## Lu3TlC (Pm-3m), r2SCAN structure
HSE06 + Boltzmann transport with a constant mean free path results
remark: not checked against measurements; its Fermi surface is small, so slight doping could change this greatly
[ρ(B) − ρ(0)]/ρ(0) (orbital, B ⊥ J, mean of three axes, Bλ = 100 T nm): 7.8 %
[ρ(B) − ρ(0)]/ρ(0) (orbital, B ⊥ J, mean of three axes, Bλ = 1000 T nm): 230 %
orbital magnetoresistance with field parallel to current (average of three axes, B times mean free path = 100 T nm): 2.2 %
orbital magnetoresistance with field parallel to current (average of three axes, B times mean free path = 1000 T nm): 17 %

## amorphous indium gallium oxide (In:Ga = 1:1 in atomic ratio) with interstitial chlorine, position occupied in the -1 charge state by chloride, with In–Cl bond distances of 2.47 and 2.80 Å, ε_F at the CBM, Cl chemical potential taken from ½Cl₂
HISS results
remark: a learned potential made the glass; not checked against measurements; one site in one model; includes a lasting rearrangement of the glass
E^f (q = -1): -0.61 eV